Calculated properties

## K2CaI4 (C2/m)
r2SCAN results
mean nearest-neighbour distance of I: 3.134 Å

## CsHgBrI2 (P21/m)
r2SCAN results
mean nearest-neighbour distance of I: 2.750 Å

## RbTaSICl3 (P1)
PBEsol results
mean nearest-neighbour distance of I: 2.752 Å

## W2O2I7Br (P1)
r²SCAN+rVV10 results
mean nearest-neighbour distance of I: 2.694 Å